Formula & Case & Method & Remark & C_Q(¹⁷O) [MHz] \\
\hline
low-density amorphous structure of InGaZnO₄ at 4.75 grams per cubic centimetre & O atom (bonded to 2 In and 2 Zn; 3.85 Å from the defect) at interstitial H (charge +1; as a hydroxyl; nearest metals Ga at 2.4 Å, In at 2.7 Å, Ga at 3.3 Å, Zn at 3.5 Å and Ga at 3.7 Å) & LAK on r2SCAN geometries & such values missed their lab check; a learned potential made the glass & -3.56 \\